Computed values

cubic diamond (C), Ag substitutional (Ag(C)), charge +1, spin 1, about C3v symmetry, nucleus: C with 4 C at 1.51 to 1.56 Å and 1 Ag at 2.50 Å, 1.51 Å from the atom with the most spin, mean of 3 alike / DD-PBE0 on HSE06 geometries / isotropic HFCC for ¹³C -7.61 MHz / ¹³C anisotropic hyperfine parameter b (A∥ = a + 2b) 0.63 MHz / net spin within the atom's Voronoi cell -0.001 electrons